Calculated properties

a single Ru adatom on Co(0001) with Bi in a quarter of its top layer was studied in RPBE (remark: the adatom is metastable, as it's lower once it enters or rearranges the surface; the added element's arrangement is assumed), where its distance to the nearest Co atom (at its lowest site) equals 2.43 Å, its height above the clean surface's outermost atom (at its lowest site) equals 0.63 Å, its Bader charge (at its lowest site) equals -0.27 e and its magnitude of its Hirshfeld spin moment (at its lowest site) equals 1.70 μB.